Q: What does HSE06+D3 give for AgGaSnSe4 in I-4?
A: The magnetic moment per atom is 0.00 Bohr magnetons per atom.

Q: What does r2SCAN with the gap of HSE06, with independent particles give for Ca3Ti2O7 in Cmc21?
A: The largest principal refractive index in the long-wavelength limit is 2.12 and the single-oscillator energy E0 is 7.9 eV.

Q: What does DFT-r2SCAN give for a (1 2 1)-oriented Ni3Si2Y surface in Imma, no. 74 (spin polarisation off)?
A: The vacuum work function is 4.10 eV.

Q: What does r2SCAN+rVV10 give for MgZnTe2 in P-4m2?
A: The ρ is 4.66 g/cm³, the E_hull (compound itself excluded from the hull) is 21 meV per atom and the cohesive energy is 2.89 eV/atom.